First-principles data

MgCdZn2Te4 (space group P3m1) (2 + 2 superlattice) was studied in PET-OMAD-S (machine-learned potential), where its formation energy per atom equals -0.5 eV atom⁻¹.
Within SevenNet-0 (machine-learned potential), Hg2SSeTe2Zn2 (space group P3m1, trigonal) (2 + 2 superlattice) is found to have a formation energy per atom of -0.4 eV atom⁻¹.
NbW3 (space group R-3m, rhombohedral) was studied in PET-OMat-S (machine-learned potential), where its formation energy per atom equals 0.0 eV atom⁻¹.
Within MACE-MPA-0 (machine-learned potential), BaCaO6Zr2 (space group Amm2, orthorhombic) is found to have a formation energy per atom of -3.3 eV atom⁻¹.